rev-vdW-DF2//r²SCAN+rVV10 run on HfCp(NMe2)3 adsorbed on chlorinated monoclinic HfO2(-111), with 2.3 terminal Cl and 6.9 bridging Cl per nm², coverage 0.76 per nm², intact (remark: not checked against measurements) finished: adsorption energy E_ads (negative = exothermic) = -0.64 eV
rev-vdW-DF2//r²SCAN+rVV10 run on HCl on β-Si3N4(0001) terminated by 6.0 Si-H plus 6.0 NH per nm², not dissociated, surface concentration 0.67E14 cm-2 (remark: not checked against measurements) finished: adsorption energy E_ads (negative = exothermic) = -0.33 eV